Simulation summary

When oxygen interstitial close to the amorphous Al2O3/amorphous SiO2 interface (2.0 Å into the amorphous Al2O3 from interface 1, bonded to 3 Al at charge +2, bonded to 4 Al at charge -2) is calculated with TASK (remark: one site in one model; shallow levels aren't counted; includes a wider rearrangement of the stack; the defect moves or rebonds away from this site), the stable charge with the Fermi level at the VBM of amorphous Al2O3 is 1 e and the stable charge with the Fermi level at the CBM of amorphous Al2O3 is -2 e.